Experimentally, SbTeI (phase not stated) has an optical gap of 1.25 eV (along c, E parallel to c).
Q: What does HSE06 give for SbTeI (C2/m, no. 12)?
A: The calculated E_gap is 1.20 eV.

Task: estimate the r2SCAN result for MnVO3 (P1, no. 1).
Answer: calculated E_gap 0.41 eV

Experiment gives SnTe (rock-salt, Fm-3m) a band gap of 0.3 eV (0 K, direct).
Q: What does HSEsol give for B2 SnTe?
A: The calculated E_gap is 0.00 eV.

Task: estimate the HSE06 result for CuAl2Cl7 (C2, no. 5).
Answer: calculated E_gap 4.74 eV